First-principles data

compound  space group  case  method  remark  result
SrNiTeO6  P312  -  r2SCAN  -  unit-cell parameter a 5.012 Å; c 5.458 Å; density 5.173 g cm⁻³; mean nearest-neighbour distance 1.951 Å
sinoite (Si2N2O)  -  -  evGW0@PBEsol  -  calculated E_g 7.3 eV
BaPdSbO6  P312, #149  -  rMS-RPBEl  -  average volume per atom 16 Å³ per atom
Ti2Pt2SnSi  R3m  -  PBEsol  -  lowest optical phonon frequency at Γ (imaginary shown as negative) 85.68 cm-1
Al4N3P  P3m1, #156  at p = 6 GPa  LDA  -  average volume per atom 12 Å³ per atom
CrCo2Zn  Fm-3m, #225  -  PET-OMat-S (machine-learned potential)  -  formation energy from the elements 0.1 eV/atom
F  I4/m, #87  -  HSE06+D3  doubtful: two programs disagree under rVV10  calculated lowest direct band-gap energy E_dir 6.670 eV
RbRhSe2  R3m, #160  -  SCAN  -  formation energy from the elements -0.8 eV/atom
In2SnBi2  C2/m  -1% biaxial strain in the (100) plane  HSE06  -  calculated E_g 0.0 eV
Ba3CoO6  C2/m, #12  -  r2SCAN+rVV10  -  calculated E_g 0.0 eV
ZnInGe3  Cm, #8  -  HSE06  -  average volume per atom 21 Å³ per atom
Pd9InSn2  P-3m1, #164  -  PBEsol  -  density of states N(E) averaged over approximately E_F ± 0.4 eV 0.623 states/eV per atom; shear modulus (VRH average) 55.38 GPa; E_VRH 150.5 GPa; maximum zone-centre phonon frequency ω_max of the modelled cell 206.1 cm-1; mixing energy relative to Pd3Sn and Pd3In in the Pm-3m structure 0.824 meV per atom; Hill-averaged Poisson ratio 0.359